First-principles data

cubic ZnSe, substitutional Pt on the Zn site (Pt_Zn), 1 out of 16 | HSE06 | total magnetic moment per cell 2 μ_B | largest atomic spin magnetic moment 0.955 μ_B
Sr3SiCl2 (Immm), (010) surface, 13.2 Å film | LDA | electron affinity (EA) 2.04 eV
InAl4N5 (I-4), (100) surface, 14.2 Å film | r²SCAN | VBM depth below vacuum 5.98 eV
LaBiAl2O6 (R3), Sn substituting for Bi, 1 in 4 | PBEsol | substitution energy 0.68 eV